## LaNbGe (space group P4/nmm)
r2SCAN meta-GGA results
L*: 77
redness (a*): -2
color parameter b*: -1
CIELAB chroma C*: 2

## Y₄PdSn₃ (space group Pmm2, No. 25)
r2SCAN meta-GGA results
L*: 71
redness (a*): 2
color parameter b*: 1
CIELAB chroma C*: 3

## YMg2Au2 (space group P21/m)
r2SCAN meta-GGA results
L*: 81
redness (a*): 3
color parameter b*: 4
CIELAB chroma C*: 5

## TlAgBiBr6 (space group P-31c)
r²SCAN+rVV10 results
L*: 47
redness (a*): 1
color parameter b*: -5
CIELAB chroma C*: 5

## LaPd₂Al (space group P6₃/mmc, No. 194)
r2SCAN meta-GGA results
L*: 72
redness (a*): 6
color parameter b*: 7
CIELAB chroma C*: 9

## TiMnCo₂Ir₂Ga₂ (space group P4̄m2, No. 115)
r2SCAN meta-GGA results
L*: 77
redness (a*): -1
color parameter b*: -2
CIELAB chroma C*: 2

## Ba₂Ag₃SnBi₄ (space group P4̄m2, No. 115)
r²SCAN+rVV10 results
L*: 78
redness (a*): -3
color parameter b*: 3
CIELAB chroma C*: 4

## Y₄AuAsTe₂ (space group P2/m, No. 10)
r²SCAN+rVV10 results
L*: 58
redness (a*): -1
color parameter b*: -10
CIELAB chroma C*: 10

## MgTaB₄ (space group Immm, No. 71)
r2SCAN meta-GGA results
L*: 75
redness (a*): 1
color parameter b*: 4
CIELAB chroma C*: 4

## SrWMnP₂ (space group I4̄m2, No. 119)
r2SCAN meta-GGA results
L*: 70
redness (a*): -2
color parameter b*: 3
CIELAB chroma C*: 4

## MgZrCuAu (space group F4̄3m, No. 216)
r2SCAN meta-GGA results
L*: 75
redness (a*): -5
color parameter b*: 9
CIELAB chroma C*: 11

## Ca2Rh (space group Fm-3m)
r2SCAN meta-GGA results
L*: 78
redness (a*): -4
color parameter b*: 14
CIELAB chroma C*: 15